Simulation summary

reaction CN* → C* + N* on Si-terminated tetragonal WSi2(112) | harmonic transition-state theory on rev-vdW-DF2 (remark: this method missed its lab check on barriers; the surface itself rearranges; a much lower path may exist) | log10 of the reverse rate constant in s⁻¹ at 300 °C, per site at unit coverages -7.1